First-principles data

When an ordered monolayer of the amine C4H11N (R-NH2 → RNH2*, R = butyl) on bare CoSi2(111), ending in a Si-Co-Si trilayer (5.47 molecules/nm², 2 per cell) is calculated with optB88-vdW on rev-vdW-DF2 geometries (remark: not checked against measurements; not every molecule is bonded to the surface), the per-molecule reaction energy ΔE$_{r}$ (from the uncoated surface and gaseous reactant, ΔE$_{r}$ < 0 favorable) is -0.92 eV.
We ran r²SCAN on an O atom (bonded to 1 Ga and 2 Zn; 3.73 Å from the defect) at an O vacancy (charge +2; the missing O was bonded to 1 Ga and 2 Zn; nearest metals Ga at 1.9 Å, Zn at 2.6 Å, Zn at 3.0 Å, Ga at 3.0 Å and Zn at 3.6 Å) in amorphous Ga-Zn oxide (Ga:Zn = 1:2) (remark: such values missed their lab check; a learned potential made the glass) and found that its ¹⁷O QCC (C_Q) is 5.18 MHz and its η (EFG) is 0.80.
When an In atom (bonded to 5 O; 3.08 Å from the defect) at interstitial H (charge -1; as H on metal; nearest metals Zn at 1.7 Å, Ga at 1.9 Å, Ga at 2.8 Å, In at 2.8 Å and Zn at 2.9 Å) in amorphous In-Ga-Zn oxide (In:Ga:Zn = 1:3:6) is calculated with LAK on r2SCAN geometries (remark: such values missed their lab check, which had only other elements; a learned potential made the glass; usually not the lowest form at this charge), the nuclear quadrupole interaction constant C_Q(¹¹⁵In) is 108 MHz.
We ran r²SCAN on the N_O substitutional defect near the amorphous SiO$_{2}$–amorphous InGaZnO$_{4}$ interface, model 2 (depth in a-InGaZnO$_{4}$ = 1.5 Å, relative to interface 1) (remark: one site in one model; shallow levels aren't counted; the defect moves or rebonds away from this site; includes a wider rearrangement of the stack; a more oxidized form may be more stable) and found that its stable charge state at the VBM of amorphous InGaZnO$_{4}$ is 5 e.
When the reactant complex of the gas-phase oxidative addition Mo(C6H6)(CO)2 + HCl → MoH(C6H6)Cl(CO)2 (singlet) is calculated with r2SCAN-D4//ωB97X-D3(BJ) (remark: not checked against measurements), the enthalpy at 298 K with respect to the infinitely separated reactants is -61.3 kJ mol⁻¹.
When an O atom (bonded to 2 Ga and 1 Zn; 3.54 Å from the defect) at an O vacancy with one H 2.5 Å away (charge -1; as H on metal; the missing O was bonded to 1 Ga and 2 Zn; the metals nearest to the vacant site are Ga at 1.6 Å, Zn at 1.7 Å, Zn at 2.2 Å, Ga at 2.9 Å and Ga at 3.3 Å) in amorphous oxide of Ga and Zn in the atomic ratio 1:1 is calculated with HSE06 on r2SCAN geometries (remark: such values missed their lab check; a learned potential made the glass; metals trap two of the electrons), the ¹⁷O QCC (C_Q) is 4.15 MHz.
When an O atom (bonded to 1 In and 2 Ga; 2.84 Å from the defect) at interstitial H (charge -1; as H on metal; nearest metals In at 1.8 Å, In at 2.0 Å, In at 3.0 Å, In at 3.4 Å and Ga at 3.5 Å) in amorphous oxide of In and Ga in the atomic ratio 2:1 is calculated with LAK on r2SCAN geometries (remark: such values missed their lab check; a learned potential made the glass; usually not the lowest form at this charge; includes a lasting rearrangement of the glass), the ¹⁷O QCC (C_Q) is 4.62 MHz.
We ran PBE0-D3(BJ)//ωB97X-D3(BJ) on an intermediate of the gas-phase ligand exchange between ZrCl$_{4}$ and Al(N(CH$_{3}$)$_{2}$)3 giving Zr(N(CH$_{3}$)$_{2}$)Cl$_{3}$ and Al(N(CH$_{3}$)$_{2}$)2Cl (singlet state, old and new bonds both present) (remark: not checked against measurements) and found that its enthalpy at 298 K with respect to the infinitely separated reactants is -187.1 kJ mol⁻¹.
When vacancy-mediated vanadium diffusion on the tantalum sublattice in bcc tantalum (path: the lowest for long-range travel) is calculated with GGA-PBEsol, the migration barrier is 0.97 eV.
We ran HSE on the point defect Os$_{Sn}$ in rutile tin dioxide (charge +1, spin 3/2, about D2h symmetry, nucleus: Sn with 6 O at 2.05 to 2.12 Å, 3.72 Å from the atom with the most spin, mean of 4 alike) (remark: the isotropic part lacks core polarization) and found that its Fermi contact term of the ¹¹⁹Sn hyperfine interaction is -14.8 MHz and its anisotropic part (A∥ − a)/2 of the ¹¹⁹Sn hyperfine interaction is -1.68 MHz.
We ran HISS on interstitial H near the interfaces of the Si(110)/SiO$_{2}$/HfO$_{2}$ stack (3.4 Å into the Si from interface 1, the upper (110) face of Si against SiO$_{2}$, bonded to 2 Si at charge +1, bonded to 1 Si at charge -1) (remark: one site in one model; its depth differs with its charge; the same calculation in HSE06 missed its lab check) and found that its effective correlation energy U_eff at charge state 0 is 0.07 eV.
When wet-etch acid hydrolysis of the Si-O bond of Si(C$_{6}$H$_{5}$)(OH)$_{2}$-OSiH$_{3}$ by H$_{3}$O⁺ in water (cluster model of a low-κ film or silane monolayer) (with 3 extra explicit water molecules and 1 M etchant, via a direct route with no adduct, other than the lowest route identified) is calculated with r2SCAN-D4/SMD//B3LYP-D4 (remark: this method missed its lab check; probably too high, as the hydronium must stay beside the bond), the free energy of activation ΔG$_{act}$ (25 °C, max. rise from reactants or any prior minimum) is 86.6 kJ mol⁻¹.
When iridium diffusion via vacancies in ruthenium monosilicide (RuSi) (No. 221) (Ru-site substitutional–vacancy pair, vacancy also on the Ru site) is calculated with r²SCAN (remark: this method missed its lab check; an upper bound), the activation energy of diffusion at a fixed vacancy concentration is 3.90 eV.
When polar o-HfO$_{2}$ co-doped on the cation sublattice with Sr (6.25%) and Nb (12.5%) (fully relaxed at zero stress, one Hf$_{26}$Nb$_{4}$Sr$_{2}$O$_{64}$ special quasirandom structure, uniform switching path that exchanges the polar and spacer layers) is calculated with HSE06 on r2SCAN+rVV10 geometries, the calculated E$_{g}$ (at the transition state) is 4.7 eV.
We ran r2SCAN+rVV10 on layered hexagonal phase of AlN containing beryllium at 25% and hafnium at 25% of the cation sites, constrained to stay flat (fully relaxed Al$_{24}$Be$_{12}$Hf$_{12}$N$_{48}$ supercell, one special quasi-random structure) (remark: not checked against measurements) and found that its energy referenced to the wurtzite polymorph is 147.0 meV per formula unit.
We ran r2SCAN ΔSCF on r2SCAN+rVV10 geometries on a Cl atom (in BCl2; bonded to B, and to Zr of the surface; one of 2 alike) of the adsorbed product of the step O-H* + BCl3 → O-BCl2* + HCl on monoclinic ZrO$_{2}$($\bar{1}$11) hydroxylated to 4.5 bridged OH groups/nm² (θ = 0.75 nm⁻²) (remark: not checked against measurements; the product may have lower forms) and found that its Cl 2p3/2 XPS chemical shift referenced to the Cl atom bonded to B in the free BCl$_{3}$ molecule is -3.23 eV, its initial-state contribution to the Cl 2p3/2 core-level shift relative to Cl bonded to B in gas-phase BCl$_{3}$ is -1.48 eV and its core-hole screening part of the Cl 2p3/2 CLS relative to Cl bonded to B in an isolated BCl$_{3}$ molecule is -1.75 eV.
We ran r2SCAN+rVV10 on a single Ag adatom on Cu(111) under 1.5% of biaxial tension (remark: this method missed its lab check on metal adatoms) and found that its energy change on adsorbing an isolated atom on the surface (negative if bound) is -2.724 eV.
When the etch step (*O)3Si(OCH3) + HF(g) + NH3(g) → (*O)2SiF(OCH3) + *OH + NH3(g) (HF breaking the Si-O back bond, with NH3 as the proton's relay) on α-cristobalite SiO$_{2}$(101) surface with 4.9 OCH$_{3}$ groups per nm² (computational cell spanning 1.63 nm² in the surface plane) is calculated with r2SCAN+rVV10, the barrier ZPE correction (referenced to the adsorbed initial state) is 0.01 eV, the zero-point correction to the barrier measured from the separated reactants is 0.17 eV, the zero-point energy correction to the co-adsorption energy of the two reactant molecules is 0.16 eV and the zero-point vibrational energy (ZPVE) correction to the reaction energy, with reactants and products at infinite separation is 0.09 eV.
We ran harmonic transition-state theory on RPBE//rev-vdW-DF2 on the reaction Rh(EtCp)(chd)* → Rh(EtCp)* + chd* on Rh(111) precovered with 1.3 (EtCp) per nm² (1.57 nm² cell, chd: 1,3-cyclohexadiene) (remark: a lower path may have been missed; only an estimate, as no saddle converged; may be too fast, as any rise to the separated fragments isn't counted; the reactant is unbound in this method, so this means little) and found that its log10(k$_{1}$/s⁻¹), forward step, T = 200 °C is -24.3, its log10(k$_{1}$/s⁻¹), forward step, T = 300 °C is -17.7 and its log10(k$_{1}$/s⁻¹), forward step, T = 400 °C is -13.1.
When a bilayer of ZrSSe (S-Zr-Se from the bottom) on PtSe$_{2}$ in AbC CaB stacking (stacking notation starts at the bottom, capitals mark anions, common in-plane lattice imposed on the layers) is calculated with DFT-LDA (remark: not checked against measurements), the E − E(AbC AbC) is 93.60 meV per unit cell, the spacing of the atomic planes bounding the van der Waals gap is 3.450 Å and the potential step (top vacuum minus bottom vacuum) is -269.1 mV.
We ran PBEsol on HSE06 geometries on the point defect Ni$_{La}$ in hexagonal lanthanum oxide (No. 164) (charge +1, spin 2, about Cs symmetry, nucleus: Ni with 4 O at 1.86 to 1.93 Å, part of the defect and with the most spin) (remark: not checked against measurements; a lower, rearranged state exists) and found that its nickel-61 quadrupolar coupling constant C$_{Q}$ is -23.7 MHz.
We ran rev-vdW-DF2 on Al(C2H5)2(hfac) adsorbed on Al/Cu-terminated η2-CuAl(001) (axes b < c < a) (hfac: hexafluoroacetylacetonate) (remark: this method missed its lab check on binding energies) and found that its ΔG of adsorption at 200 °C and a pressure of 10 Pa, harmonic adsorbate model is -1.28 eV, its ΔG of adsorption at 300 °C and a pressure of 10 Pa, harmonic adsorbate model is -0.95 eV and its ΔG of adsorption at 400 °C and a pressure of 10 Pa, harmonic adsorbate model is -0.62 eV.
We ran rev-vdW-DF2 on an ordered monolayer of the thiol C6HF5S (R-SH → RS* + ½ H2, R = pentafluorophenyl) on uncoated RuAl(110) substrate (2.66 molecules/nm², 1 per cell) (remark: not checked against measurements; r2SCAN+rVV10's magnetism here may be an artefact; a packing with broken molecules is lower, so the layer may not last) and found that its per-molecule reaction energy ΔE$_{r}$ (from the uncoated surface and gaseous reactant, ΔE$_{r}$ < 0 favorable) is -2.31 eV and its energy change per unit area on reaction of the gas with the uncoated surface (negative if energy is released) is -6.1 eV/nm².
We ran r²SCAN on an O atom (bonded to 1 Ga and 3 Zn at 1.84 to 2.14 Å) (the higher in coupling of 2 such) in amorphous oxide of Ga and Zn in the atomic ratio 1:5 (quenched structure 3, no defects) (remark: such values missed their lab check; a learned potential made the glass) and found that its ¹⁷O QCC (C_Q) is 3.20 MHz and its η (EFG) is 0.36.
We ran r2SCAN+rVV10 on the ligand transfer F* + AlCl(CH3)2 → CH3* + AlFCl(CH3), which hands CH3 to a top Zn atom (originally bonded to 5 F) on ZnF$_{2}$(110) surface (simulation cell with a 1.65 nm² cross-section parallel to the surface) (remark: this method missed its lab check on barriers; a higher saddle may lie on the way; a more strongly bound state lies off this path) and found that its overall activation barrier including product desorption (maximum energy increase from any state to a subsequent one) is 2.56 eV.
When a threefold-coordinated C adatom atop a second-layer C, bonded to three Si and carrying a dangling bond, near the SiO$_{2}$/4H-SiC interface on the polar faces (0.5 Å into the amorphous SiO2 from interface 1, the Si face, (0001), of 4H-SiC against SiO2, total charge +1, reaction: among the atoms of C-H + H on an anion, a step that breaks C-H and C-H and forms C-C, Si-C and H-H) is calculated with HSE (remark: one path at one site in one model; a more direct path may be much lower; more than one step, with one saddle converged; this method missed its lab check), the forward barrier height is 3.04 eV.
We ran optB88-vdW//rev-vdW-DF2 on Al(C$_{2}$H$_{5}$)$_{3}$(a) → Al(C$_{2}$H$_{5}$)$_{2}$(a) + C$_{2}$H$_{5}$(a) on Al-terminated Al$_{3}$Ti(110) with 5.0 adsorbed C$_{2}$H$_{5}$ per nm² (1.4 nm² of surface per periodic cell) (remark: the same calculation in rev-vdW-DF2 missed its lab check on clean surfaces' barriers; it may split as it lands; the layer rearranges into a higher form than its reference, and a lower one may exist; further bonds break past the saddle) and found that its E$_{TS}$ − E$_{IS}$, with the adsorbed reactant as initial state is 1.49 eV.
We ran RPBE-D3(0) on r2SCAN+rVV10 geometries on one Se atom on free-standing monolayer h-BN with a four-atom hole (one B and its three neighbours) (remark: barely checked against measurements) and found that its binding energy at the most stable site (relative to the free atom, positive if bound) is 3.86 eV and its deepest-site energy referenced to an adatom on the defect-free sheet is -3.46 eV.
When an F atom (bonded to Ta; F-Ta 1.85 Å) of intact adsorbed TaF5 on Si(100)-(2×1) with one OH and one H coadsorbed on each dimer in a non-alternating arrangement along the row (θ = 0.85 nm⁻²) is calculated with r2SCAN ΔSCF on r2SCAN+rVV10 geometries (remark: not checked against measurements; the surface is metastable, as it has a lower form), the initial-state contribution to the F 1s XPS shift relative to F bonded to Ta in the isolated TaF$_{5}$ molecule, averaged over 5 such atoms is -0.82 eV.
When the removal of one surface atom as ZrCl(g) on initially bare ZrN(100), after adsorbing 9.5 Cl per nm² (0.84 nm² cell) is calculated with RPBE//r2SCAN+rVV10 (remark: not checked against measurements; an upper bound), the energy required for removal at the least strongly held site found, any ligands being taken from the surface is 6.04 eV.
We ran r2SCAN+rVV10 on a short-circuited Pt(111)/Hf$_{0.5}$Zr$_{0.5}$O$_{2}$(111)/Pt(111) capacitor with the film in the ferroelectric Pca2_1 phase (6 cation planes thick, ordered alloy, fcc Pt strained to fit the film, abrupt single-domain model, polarization counted from cubic fluorite, with La in place of all the outermost cations and 1/2 O removed for each outermost cation at its top interface, polarized toward the top interface, at the interface that the polarization points away from) (remark: not checked against measurements; an electrode reconstructed) and found that its areal density of O(film)–Pt(electrode) contacts is 6.6 per nm², its shortest contact distance between film O and electrode Pt atoms is 2.01 Å, its avg. contact length, film O to electrode Pt is 2.09 Å, its areal density of Hf(film)–Pt(electrode) contacts is 15.5 per nm², its shortest contact distance between film Hf and electrode Pt atoms is 3.04 Å and its avg. contact length, film Hf to electrode Pt is 3.49 Å.
When SiH$_{3}$SiH$_{2}$ on CH$_{3}$-precovered (4.8 nm⁻²) Si-terminated tetragonal WSi$_{2}$(112) (1.24 nm² of surface per periodic cell) is calculated with RPBE//rev-vdW-DF2 (remark: the same calculation in rev-vdW-DF2 missed its lab check on clean surfaces; the layer rearranges into a higher form than its reference, and a lower one may exist), the formation energy ΔE$_{f}$ with respect to gaseous SiH$_{4}$ and H$_{2}$ is 1.58 eV and the shift in adsorption energy vs. the clean surface (positive if weaker) is 1.99 eV.